Computed values

Within r2SCAN, cubic SrTiO$_{3}$ (Pm-3m) with a 12.5% Mo fraction on the Ti sublattice (2.1×10²¹ cm⁻³) (periodic charge-neutral doping, pristine r2SCAN lattice constants, SOC not included) (remark: not checked against measurements; its carriers are neither clearly free nor bound) is found to have a calculated average energy of the spin-majority Mo d gap state, referenced to the valence-band maximum of 2.22 eV, a calculated bottom of the majority-spin molybdenum d band inside the band gap above the valence-band edge of 1.73 eV, a calculated maximum energy of the majority-spin Mo d-derived gap states above the VBM of 2.47 eV, an occupation of the majority-spin Mo d level in the band gap of 62 % and a molybdenum share of the majority-spin Mo d band in the band gap of 59 %.